1. Ge3 La1 V1 [#194], point defect K$_{\mathrm{La}}$, 1 in 6: WC N(E) within ~0.4 eV of E$_{F}$ 0.454 states/eV per atom
2. tetragonal magnesium hydride(100) surface, 13.5 Å film: PBE+D3(BJ) electron affinity χ 2.7 eV
3. As1 O4 P1, point defect F$_{\mathrm{O}}$ (site 1 of 3) in a sheet, 1 in 16: GGA-PBE (remark: doubtful) ionization potential 5.7 eV
4. Zn2SSe [P3m1], (11-20) surface, 7.8 Å film: HSE06@PBE calculated band gap 3.5 eV
5. MnBi2Se2Te2 [R-3m], sheet, 2 layers: DFT-LDA maximum site-projected spin moment 4.656 μB
6. KVSe2 [C2/c]: GGA-PBE N(E) within ~0.2 eV of E$_{F}$ 0.598 states/eV per atom
7. Co5 Mg12 Ni1 [#21]: GGA-PBEsol mean interatomic distance between cobalt and its 10 nearest neighbouring atoms 2.630 Å
8. Mo1 Ru1(11$\bar{2}$0) surface [#187], 9.7 Å film: GGA-PBEsol (remark: doubtful: it includes the strain energy of another functional's geometry) surface energy per unit area 3.1 J/m²
9. Ag1 Cu1 In4 [#97], neutral point defect In$_{\mathrm{Cu}}$, 24-atom cell, from the pure elements: PET-OMat-S (machine-learned potential) formation energy E$_{f}$ 0.1 eV
10. C1 Ge1 Si2(110) surface [#122], 7.0 Å film: LAK (remark: doubtful: it includes the strain energy of another functional's geometry) surface energy per unit area 1.6 J/m²
11. HfSi3O8 [Immm]: MACE-MPA-0 (machine-learned potential) maximum phonon frequency at Γ (simulation cell) 937.6 1/cm
12. KAgSiO3 [C2/c]: PBE0@PBE calculated band gap 3.8 eV
13. LaYAl4 [F-43m], Zr substituting for La, 1 in 4: PET-OMat-S (machine-learned potential) substitutional energy 0.2 eV
14. zirconium triselenide (ZrSe$_{3}$) [#11], 2D slab, 2 layers: PBE+D3(BJ) (remark: doubtful) N(E) within ~0.2 eV of E$_{F}$ 0.103 states/eV per atom
15. Fe1 Mg1 O2 [#166]: GGA-PBEsol formation energy -1.9 eV per atom
16. Cs4Sn3PbI12 [Im-3m]: PET-MAD-S 1.6 (machine-learned potential) (remark: doubtful: the cell and its end members may not have kept one structure) excess enthalpy over a mechanical mixture of Pm$\bar{3}$m CsSnI$_{3}$ and Pm$\bar{3}$m CsPbI$_{3}$ 1.542 meV per atom
17. C3 Ge1 O8 [#5], point defect N$_{\mathrm{O}}$ (site 4 of 4), 6.25% N: GGA-PBEsol unit-cell edge length a 5.897 Å, lattice constant b 5.872 Å, c-axis lattice parameter 6.151 Å, mean dopant–nearest-neighbour distance 1.458 Å, relative change in volume per atom 0.037 %
18. Ga1 In2 O6 Sc1(11$\bar{2}$0) surface [#187], 6.9 Å film: GGA-PBE ionization potential 5.7 eV
19. Al2 As1 Bi1(11$\bar{2}$0) surface [#156], 4.2 Å film: GGA-PBEsol surface energy per unit area 0.4 J/m²
20. Ca2TiNbO6 [P4/mmm]: GGA-PBE N(E) within ~0.4 eV of E$_{F}$ 0.204 states/eV per atom
21. B4 Nb2 Sc1 V1(010) surface [#38], 8.3 Å film: GGA-PBE vacuum work function 3.8 eV
22. Sc2MnAlC [P4/mmm]: MACE-MPA-0 (machine-learned potential) (remark: doubtful: the cell and its end members may not have kept one structure) excess enthalpy over a mechanical mixture of Pm$\bar{3}$m Mn$_{3}$AlC and Pm$\bar{3}$m Sc$_{3}$AlC 18.52 meV per atom
23. Ag2 Al3 Ni1(110) surface [#123], 6.3 Å film: DFT-LDA (remark: doubtful: it includes the strain energy of another functional's geometry) surface energy per unit area 1.4 J/m²
24. gamma-indium sulfide [#164], 2D slab, 3 layers: PET-OMAD-S+D3(BJ) (machine-learned potential) cleaving energy 0.5 J/m²